Simulation summary

| formula | space group | case | theory | result |
|---|---|---|---|---|
| orthorhombic ordered Mg0.25Zn0.75O | Cmmm, no. 65 | under uniaxial strain of -2.4% in the [100] direction, other dimensions fixed | rigid-ion Morse (force field) | strain energy per atom 5.874 meV/atom; σ_uniaxial (tensile > 0) -8.829 GPa |
| B5P3Sb2 | R3m | +2% biaxial strain in the (0001) plane | SevenNet-0+D3(BJ) (machine-learned potential) | strain energy per atom 9.028 meV/atom; mean biaxial stress (tension positive) 5.117 GPa |
| CuGePS | R3m | +3.38% shear strain between [1-100] and [11-20] | HISS | strain energy per atom 3.622 meV/atom; shear stress 1.842 GPa |
| tetragonal ordered Mg0.5Zn0.5O | P4/mmm, no. 123 | +1% [110] uniaxial strain | PET-OMAD-S (machine-learned potential) | strain energy per atom 0.556 meV/atom; σ_uniaxial (tensile > 0) 1.837 GPa |
| tetragonal TiPbO3 | - | under biaxial strain of +1.5% in the (110) plane | DFT (LDA) | strain energy per atom 3.651 meV/atom; mean biaxial stress (tension positive) 3.206 GPa |
| rhombohedral ZnMgLi2N2 | R3m, no. 160 | applied [11-20]–[1-100] shear of +1.5% | rMS-RPBEl | strain energy per atom 0.592 meV/atom; shear stress 1.268 GPa |
| zircon VLuO4 | - | under uniaxial strain of +2.4% in the [001] direction, other dimensions fixed | r²SCAN+D3(BJ)-ATM+SOC | strain energy per atom 7.018 meV/atom; σ_uniaxial (tensile > 0) 7.145 GPa |
| cubic antiperovskite Ca3GeO | Pm-3m | -0.75% uniaxial strain along [001] | DFT-PBEsol | strain energy per atom 0.403 meV/atom; σ_uniaxial (tensile > 0) -0.914 GPa |